{"compound": "MgIn₂SnAs₄ (magnesium indium tin arsenide)", "space_group": "I4̄2m", "system": "Ca replacing Mg (Ca_Mg), 1/4 substitution", "method": "DD-r2SCANH", "calculated largest energy gap near the Fermi level [eV]": 0.943, "calculated electronic gap between occupied and empty levels [eV]": 0.943}
{"compound": "wurtzite GaN", "space_group": "P6₃mc", "system": "Mo replacing Ga (Mo_Ga), 1/18 substitution", "method": "r2SCAN+rVV10", "remark": "doubtful: the moment doesn't fit the electron count, so bands are partly filled on this k-mesh", "net spin magnetisation per cell [μB]": 1.518, "maximum local spin moment [μB]": 0.899}